Computed values

[r2SCAN with HSE06 band edges] ZrRu/Ge(001) contact (remark: this method failed its lab check): Ec − EF at the interface = 0.50 eV, EF − Ev at the interface = 0.15 eV
[r2SCAN with HSE06 band edges] Au/AlN(000-1) contact (remark: this method failed its lab check): Ec − EF at the interface = 4.64 eV, EF − Ev at the interface = 0.97 eV
[r2SCAN+rVV10] R-3m RbLaS2(0001) with a P-3m1 Ge2Sb2Te5(0001) overlayer: work of separation W_sep = 0.22 J m⁻², shortest nearest-neighbour distance across the interface = 3.82 Å, interfacial dipole shift = 1.92 eV
[r2SCAN+rVV10 with HSE06 band edges] I4/mmm Mn2Au(103) on P21/c LaVO4(010) (remark: this method failed a lab check: a barrier's change between two metals on one substrate): Ec − EF at the interface = 0.60 eV, EF − Ev at the interface = 4.52 eV
[r2SCAN+rVV10] Cu(111) on MgF2(100) (rutile structure): equilibrium interface separation deq = 2.37 Å
[r2SCAN with HSE06 band edges] RhSb/diamond(110) contact (remark: this method failed its lab check): Ec − EF at the interface = 4.08 eV, EF − Ev at the interface = 1.22 eV
[r2SCAN+rVV10 with HSE06 band edges] F-43m SiGe(110) on top of P-4m2 InGaP2(112) [zincblende (110)], fit 2 (remark: not checked against measurements): Ev(film) - Ev(substrate) = 0.60 eV, Ec(film) - Ec(substrate) = -0.17 eV
[r2SCAN+rVV10 with HSE06 band edges] Im-3m Cr(110)/F-43m ZrCoBi(110) stack (remark: this method failed a lab check: a barrier's change between two metals on one substrate): Ec − EF at the interface = 0.41 eV, EF − Ev at the interface = 0.89 eV
[HSE06 with spin–orbit coupling] AlGaSb (Al content 81.25%)/InAsSb (Sb content 18.75%) (substrate: InAs0.8125Sb0.1875(001)): Ec(second layer) - Ec(first layer) = -1.379 eV, Ev(first layer) - Ev(second layer) = 0.064 eV, calculated Eg(first layer) = 1.423 eV, calculated Eg(second layer) = 0.109 eV
[r2SCAN+rVV10 with HSE06 band edges] Pm-3m CsHgF3(100) on top of Fm-3m MgS(100): Ev(film) - Ev(substrate) = -1.30 eV, Ec(film) - Ec(substrate) = -2.80 eV
[r2SCAN with HSE06 band edges] Pt3Tl on amorphous Al2O3 (remark: a learned potential made the glass; doubtful): EF − Ev at the interface = 3.647 eV
[r2SCAN+rVV10] Mo(110) bonded to HfO2(001) (baddeleyite structure) (remark: this method failed a lab check: a work of adhesion's change between two substrates): work of separation W_sep = 2.21 J m⁻², Wad (capped at 2γ_metal) = 2.21 J m⁻², Young's contact angle = 110 degrees
[r2SCAN+rVV10 with HSE06 band edges] Fd-3m LaRh2(111)/C2/c Nb2O5(100) stack (remark: this method failed a lab check: a barrier's change between two metals on one substrate): Ec − EF at the interface = 0.26 eV, EF − Ev at the interface = 3.85 eV
[r2SCAN] crystalline HfTiN2/amorphous HfSiO4 (remark: a learned potential made the glass): work function of the separated electrode = 2.429 eV, unrelaxed work of adhesion = 1.499 J m⁻²
[r2SCAN+rVV10] I-42m Cu2ZnGeS4(110) with a P2_1/c SrNb2O6(010) overlayer: work of separation W_sep = 0.45 J m⁻², shortest nearest-neighbour distance across the interface = 1.97 Å, interfacial dipole shift = -0.69 eV
[HSE06 with spin–orbit coupling] SiGe (Ge content 53.125%)/Si0.59375Ge0.3125Sn0.09375 (substrate: Si0.5625Ge0.4375(110)): Ec(second layer) - Ec(first layer) = -0.162 eV, Ev(first layer) - Ev(second layer) = -0.093 eV, calculated Eg(first layer) = 0.940 eV, calculated Eg(second layer) = 0.685 eV